DFT results

With HSE06, we obtain for carbon at the oxygen position complexed with titanium at the zirconium position in m-ZrO2 (charge +1, spin 1/2, on the O site with 3 Zr at a mean 2.09 Å, about C1 symmetry, nucleus: Zr with 6 O at 2.04 to 2.28 Å and 1 C at 2.39 Å, 2.39 Å from the atom with the most spin) (remark: hardly checked against measurements for such a metal; this charge is never the stable one; the isotropic part is numerically unsure by about 3 MHz; the isotropic part lacks core polarization) a ⁹¹Zr hyperfine interaction tensor eigenvalue closest to zero of -9.62 MHz, an intermediate-magnitude principal value of the ⁹¹Zr hyperfine tensor of -10.1 MHz and a ⁹¹Zr hyperfine interaction tensor eigenvalue of greatest magnitude of -17.9 MHz.
With r2SCAN, we obtain for silicon at the arsenic position complexed with an interstitial lithium atom in cubic GaAs (net charge 0 e) (remark: such values missed their lab check, which had only other elements; one k-point can split like atoms by about 0.3 eV) an initial-state EB(defective) − EB(pristine) for Ga 2p, averaged over 3 atoms 2.3 Å from the defect center of -0.31 eV, an initial-state Ga 2p BE shift vs. pristine bulk (one atom, 3.6 Å from defect center) of -0.38 eV, an initial-state EB(defective) − EB(pristine) for Ga 2p, averaged over 3 atoms 3.8 Å from the defect center of 0.12 eV and an initial-state Ga 2p BE shift vs. pristine bulk (one atom, 5.5 Å from defect center) of 0.11 eV.
Calculations on a Ga atom (neighbours O at 1.79, 1.82 and 1.84 Å; H at 1.73 Å; nearest metal Zn at 3.15 Å; 1.73 Å from the defect) at an O vacancy holding one H (charge 0; as H on metal; the missing O was bonded to 2 In and 1 Ga; nearest metals In at 1.7 Å, Ga at 2.0 Å, In at 2.2 Å, Zn at 3.8 Å and In at 3.9 Å) in amorphous In-Ga-Zn oxide (In:Ga:Zn = 2:1:1) with r2SCAN (remark: a learned potential made the glass; it may ionize in a larger cell; this form is never the stable one in HSE06) yield an integrated s spin density within the atom's PAW sphere of 0.009 electrons, a p component of the local spin magnetization in the PAW sphere of 0.026 electrons and a l = 2 spin population in the atom's PAW augmentation sphere of 0.006 electrons.
With r²SCAN on HSE06 geometries, we obtain for interstitial Ru in 4H-SiC (space group P63mc) (4H polytype, charge +1, spin 1/2, about Cs symmetry, nucleus: Si with 4 C at 1.78 to 2.02 Å and 1 Ru at 2.14 Å, 2.14 Å from the atom with the most spin) (remark: the isotropic part lacks core polarization) a ²⁹Si Fermi contact term of -11.7 MHz and a ²⁹Si anisotropic HFCC A_aniso (A∥ = A_iso + 2A_aniso) of -6.84 MHz.
With r²SCAN ΔSCF, we obtain for the amorphous oxide of In and Ga in the atomic ratio 1:2 (pristine structure from quench run 7) (remark: such values missed their lab check; a learned potential made the glass) an offset of the average oxygen 1s minus indium 3d binding-energy difference from the crystalline In2O3 value of 0.31 eV and a Δ(ΔBE) vs. crystalline β-Ga2O3 (mean O 1s BE minus mean Ga 2p BE) of -0.15 eV.
With r²SCAN+rVV10, we obtain for an M-phase (P21/c) Hf0.5Zr0.5O2 (110) film with 8 layers of metal ions and vacuum on both sides (alternating Hf and Zr planes, 3 HF adsorbed per 38 Å² cell on each surface) (remark: not checked against measurements; sensitive to the arrangement of H) an average bond length in cation layer 7 from the surface with the higher vacuum level of 2.128 Å and an average bond length in cation layer 8 from the surface with the higher vacuum level of 2.103 Å.
With optB88-vdW//rev-vdW-DF2, we obtain for the reaction CH3CHCH* → CH2CHCH* + H* on Ir(100) (remark: the same calculation in rev-vdW-DF2 missed its lab check) a forward barrier Ea,fwd, referenced to the adsorbed reactant of 0.45 eV.
With one-shot HSE06 on r²SCAN+rVV10 orbitals and geometries, we obtain for an isolated GaN(0001) slab of 7 cation planes built from the P6_3mc wurtzite phase (2×2 cell, 3 pairs of OH⁻ (+ face) and H⁺ (− face), 1 Ga → Sc per 35 Å² cell, dopants in the outermost cation plane at the + face) (remark: not checked against measurements; sensitive to the arrangement of H; the k-mesh can miss a band edge) an ionisation energy of the positively polarised face of 5.80 eV, an IP on the negative side of the polarization of 4.66 eV, a P+ surface electron affinity of 2.74 eV, an electron affinity (negative polarization face) of 1.60 eV and a theoretical band gap (counting any surface states) of 3.1 eV.